First-principles data

| formula | symmetry | system | theory | result |
|---|---|---|---|---|
| MgZnAl | P-62m | Cd substituting for Mg, 16.7% Cd | MS2 | electronic density of states near the Fermi level (within about 0.4 eV) 0.337 states/eV per atom |
| Co2HfGe2 | Fmmm | - | N12 | electronic density of states near the Fermi level (within about 0.4 eV) 0.657 states/eV per atom |
| Pt2Sn3 | P63/mmc | Cu substituting for Pt, 25% Cu | DFT (r2SCAN) | electronic density of states near the Fermi level (within about 0.4 eV) 0.314 states/eV per atom |
| Ca3 Ir1 Pd1 Sr2 | #2 | - | DFT-PBEsol | electronic density of states near the Fermi level (within about 0.4 eV) 0.474 states/eV per atom; ΔH_mix relative to Sr₂Ca₃Ir₂ (C2/m) and Sr₂Ca₃Pd₂ (C2/m) -10.95 meV/atom |
| Ni2CuSb | Fm-3m | neutral Cu-on-Ni antisite, 32-atom cell | vdW-DF3-opt1 | electronic density of states near the Fermi level (within about 0.4 eV) 0.500 states/eV per atom |
| zeta′-Au₅Sn | - | tin-site beryllium, 1 of 4 replaced | HISS | electronic density of states near the Fermi level (within about 0.4 eV) 0.220 states/eV per atom |
| Ba5 Bi3 | #193 | barium-site cesium (14-fold site), 1 of 20 replaced | optB88-vdW | electronic density of states near the Fermi level (within about 0.4 eV) 0.437 states/eV per atom |
| B2 FeSi | - | silicon-site antimony, 1 of 16 replaced | MS-PBEl | electronic density of states near the Fermi level (within about 0.4 eV) 0.654 states/eV per atom |
| C1 N4 Nb3 Ta2 | #187 | nitrogen-site boron (next to 3 Nb and 3 Ta), 1 of 16 replaced | DFT-PBEsol | electronic density of states near the Fermi level (within about 0.4 eV) 0.383 states/eV per atom |
| HfZrTi3N5 | I4mm | - | r2SCAN+SOC | electronic density of states near the Fermi level (within about 0.4 eV) 0.410 states/eV per atom |
| Al1 C1 Y1 | #63 | aluminum-site germanium, 1 of 12 replaced | r2SCAN+SOC | electronic density of states near the Fermi level (within about 0.4 eV) 0.183 states/eV per atom |
| Ta5Si3 | Fmmm | Pb substituting for Ta (11-fold site), 1 in 20 | rVV10 | electronic density of states near the Fermi level (within about 0.4 eV) 0.398 states/eV per atom |